Ga<sub>2</sub>InRhSc<sub>4</sub> (R-3m, no. 166); r2SCAN; unscreened plasma energy of free electrons: 3.64 eV; lowest plasmon: 13.38 eV; sunlight absorbed by an opaque piece: 46 %; daylight through a 10 nm film: 30 %; width of hyperbolic range: 0.00 eV; mean interband ε2 from 800 to 2500 nm: 30
TiCoGa5 (P4/mmm); r2SCAN; unscreened plasma energy of free electrons: 4.77 eV; least unscreened plasma energy over polarisations: 3.62 eV; lowest plasmon: 15.37 eV; sunlight absorbed by an opaque piece: 46 %; daylight through a 10 nm film: 22 %; width of hyperbolic range: 0.00 eV
Pd4PtBi2 (C2/m); r2SCAN; unscreened plasma energy of free electrons: 4.29 eV; least unscreened plasma energy over polarisations: 3.65 eV; plasmonic quality −ε1/ε2 at 633 nm: 0.26; sunlight absorbed by an opaque piece: 37 %; daylight through a 10 nm film: 23 %; width of hyperbolic range: 0.00 eV
Pd<sub>3</sub>Mg<sub>2</sub>Y<sub>3</sub> (P6<sub>3</sub>/mcm, no. 193); r2SCAN; unscreened plasma energy of free electrons: 2.76 eV; lowest plasmon: 11.54 eV; plasmonic quality −ε1/ε2 at 633 nm: 0.50; sunlight absorbed by an opaque piece: 37 %; daylight through a 10 nm film: 35 %; width of hyperbolic range: 0.00 eV